DFT results

We ran r²SCAN+U on Y3Ga3Cr2O12 (Ia-3d, No. 230) and found that its average electron effective mass is 0.51 m0. We ran DFT-r2SCAN on Cs2PtU3O12 (R-3m) and found that its hole effective mass in the ab plane is 1.3 m0 and its hole effective mass along the c axis is 3.0 m0.